Computed values

PBEsol+U run on Mg4CuO5 (I4/mmm, No. 139) finished: computed band gap = 0.00 eV
DFT (PBE) run on α-LiAlO2 (R-3m, No. 166), +2.4% strain along [1-100], no Poisson relaxation finished: computed band gap = 5.77 eV